tetragonal HfMnNiZn<sub>2</sub>Ge<sub>4</sub> in P4/nmm, #129 by DFT (r2SCAN) -> largest atomic moment 3.54 μB, magnetisation 0.00 T, size of the spin polarisation at Fermi level 0.00 %, lead of parallel spins over the best other order -55 meV per magnetic atom
hexagonal PtV<sub>4</sub>N<sub>3</sub> in P6<sub>3</sub>/mmc, #194, no spin by DFT (r2SCAN) -> shear modulus 130 GPa, Young's modulus 342 GPa